Simulation summary

| compound | space group | system | functional | phonon thermal conductivity along the a axis [W/(m K)] | b-axis lattice thermal conductivity [W/(m K)] | κ_ph ∥ c [W/(m K)] |
|---|---|---|---|---|---|---|
| Zn2PtO4 | Imma, orthorhombic | at 600 K | r2SCAN | 7.0 | 13 | 7.5 |